| compound | symmetry | system | method | atomic volume [Å^3/atom] |
|---|---|---|---|---|
| NbPd2 | Immm | - | PBEsol | 15 |
| Zr8TeSe2S | P2/m | 2 + 2 superlattice | SevenNet-0 (machine-learned potential) | 22 |